Simulation summary

[DFT-PBE] Zr₂ZnGa₇ [Pmmm]: magnetic moment per atom = 0.00 μB/atom
[DFT-r2SCAN] CsNi₃Sn₅ [P6/mmm]: magnetic moment per atom = 0.00 μB/atom